DFT results

Q: What does HSE06+D3(BJ)-ATM give for InGaTe3 in R32?
A: The calculated VBM–CBM gap is 0.00 eV.

Q: What does PET-OMat-S (machine-learned potential) give for NbW2VSi5 in Cm?
A: The frequency of the lowest Γ-point optical mode (negative values denote imaginary frequencies) is 109.0 cm^-1.

Task: estimate the PBEsol result for gamma-TaNO (under uniaxial strain of -0.5% in the [010] direction).
Answer: conduction-band effective mass 1.13 m0

Q: What does PBE give for AuCu2Sn in Amm2 (+1% biaxial (001) strain at constant perpendicular cell length)?
A: The average nearest-neighbor distance is 2.729 Å, the shortest bond length from Sn to its first coordination sphere is 2.789 Å and the longest Sn bond length in the first coordination shell is 3.147 Å.

Q: What does HSE06@PBE give for Mg4GeSiO8 in P3m1 (-1.5% biaxial strain in the (0001) plane)?
A: The calculated VBM–CBM gap is 5.70 eV.

Task: estimate the r²SCAN+D3(BJ) result for NbSnS2Se2 in Cm (+5.4% [010]/[100] shear strain).
Answer: D(E) averaged from about 0.2 eV below to about 0.2 eV above EF 0.375 states/eV per atom, strain-induced change in total energy 4.438 meV per atom and shear stress 1.080 GPa

Q: What does PBEsol give for NiW in P4/mmm?
A: The c13 is 223.2 GPa, the c33 is 370.0 GPa and the c44 is 169.8 GPa.

Task: estimate the PET-OMat-S+D3(BJ) (machine-learned potential) result for In3GaTeSe3 in P3m1.
Answer: c44 11.26 GPa

Task: estimate the PET-OMAD-S+D3(BJ) (machine-learned potential) result for AlB3N4 in Imm2.
Answer: volume 9.4 Å3/atom

Q: What does SCAN give for Sn2Co in I4/mcm?
A: The calculated VBM–CBM gap is 0.00 eV.

Q: What does PW91 give for AuPd3 in Pm-3m (on the lattice of AuCu3)?
A: The frequency of the lowest Γ-point optical mode (negative values denote imaginary frequencies) is 172.2 cm^-1.

Task: estimate the spline MEAM (force field) result for Si-I.
Answer: total energy per atom referenced to the hexagonal diamond (lonsdaleite) phase 5.17 meV per atom

Q: What does PBE give for NbSiC2 in P63mc?
A: The volume is 12.4 Å3/atom.

Q: What does PBEsol give for CdHg2Te3 in C2?
A: The calculated minimum direct band gap is 0.599 eV.

Q: What does SevenNet-0 (machine-learned potential) give for Mg3Al2N4 in C2/c?
A: The volume is 11.1 Å3/atom.

Task: estimate the rSCAN result for HgIn in R-3m (under biaxial strain of -1.5% in the (0001) plane).
Answer: D(E) averaged from about 0.2 eV below to about 0.2 eV above EF 0.427 states/eV per atom and ⟨vF⟩ 12.50 10⁵ m/s

Task: estimate the PBEsol result for AgThCuS3 in Cmcm (remark: without LO-TO splitting).
Answer: highest optical phonon frequency at Γ 299 cm^-1

Task: estimate the r²SCAN+D3(BJ) result for W3NbS4Te4 in P3m1 (under biaxial strain of +2.4% in the (0001) plane).
Answer: a 3.464 Å, unit-cell edge length c 25.98 Å, density ρ 7.893 g/cm³, average nearest-neighbor distance 2.553 Å, shortest bond length from W to its first coordination sphere 2.454 Å and longest W bond length in the first coordination shell 2.729 Å

Q: What does r2SCAN give for SnGe2Si2 in Cm (+1.5% biaxial strain in the (001) plane)?
A: The longest Ge bond length in the first coordination shell is 2.650 Å and the (001) out-of-plane strain is -0.900 %.

Q: What does PBE give for CsYMn2O6 in P-6m2 (in the RbYMn2O6 lattice)?
A: The average nearest-neighbor distance is 2.069 Å and the average distance from the Cs site to its 12 nearest neighbors is 2.841 Å.

Task: estimate the PBEsol result for TiTa2NbCo8 in R3m.
Answer: a 4.682 Å, unit-cell edge length c 22.94 Å, density ρ 11.14 g/cm³ and average nearest-neighbor distance 2.447 Å

Q: What does PET-OMat-S (machine-learned potential) give for K2Li8NbVO10 in P1?
A: The B0 is 67 GPa.

Q: What does PBEsol give for LuScTaNbO8 in P2 (under biaxial strain of +3% in the (010) plane) (remark: doubtful)?
A: The conduction-band effective mass is 4.38 m0.

Q: What does PBEsol give for ScInGa2O6 in R3?
A: The volume is 10.8 Å3/atom.

Task: estimate the LDA result for Fe3Ni3Si2 in Pmmm (under biaxial strain of +1% in the (100) plane).
Answer: magnetic moment per atom 0.77 Bohr magnetons per atom

Q: What does r2SCAN give for bcc Cs?
A: The D(E) averaged from about 0.2 eV below to about 0.2 eV above EF is 1.180 states/eV per atom and the ⟨vF⟩ is 6.162 10⁵ m/s.

Task: estimate the r2SCAN result for HfMoN2 in P-6m2 (+2% biaxial (0001) strain at constant perpendicular cell length) (remark: without LO-TO splitting).
Answer: highest optical phonon frequency at Γ 465 cm^-1

Task: estimate the PET-OMAD-S (machine-learned potential) result for NiCuAl3 in P3m1 (+3.6% [1-100]/[0001] shear strain).
Answer: strain-induced change in total energy 4.213 meV per atom and shear stress 2.654 GPa

Task: estimate the SevenNet-0 (machine-learned potential) result for Na2AgI3 in P-3m1 (under biaxial strain of -0.8% in the (0001) plane) (remark: without LO-TO splitting).
Answer: highest optical phonon frequency at Γ 158 cm^-1

Task: estimate the r²SCAN0 result for tetragonal HfO2.
Answer: calculated VBM–CBM gap 7.44 eV
When HfO2 (phase not stated) is measured, the band gap is 5.8 eV (approximate).

Task: estimate the SCAN result for CaZn2Cu3 in Cmmm (-1.5% uniaxial strain along [100]) (remark: doubtful: the k-mesh, or the interpolation on it, may be too coarse).
Answer: D(E) averaged from about 0.2 eV below to about 0.2 eV above EF 0.444 states/eV per atom

Task: estimate the rev-vdW-DF2 result for Ge2Ga2Se5 in P-3m1.
Answer: heat of formation -0.34 eV/atom